Computed values

Calculations on AlAsMgSe (No. 160) with HSE06 yield a formation energy of -0.96 eV/atom.
Calculations on Ga4Al2Sb5As (P3m1) with r2SCAN+rVV10 yield a formation energy of -0.25 eV/atom.
Calculations on Ba<sub>16</sub>NiSi<sub>29</sub>Zn<sub>2</sub> (No. 25) with r2SCAN+rVV10 yield a formation energy of -0.46 eV/atom.
Calculations on Nd2CuO4 (Cmce) with r2SCAN+U yield a formation energy of -2.85 eV/atom.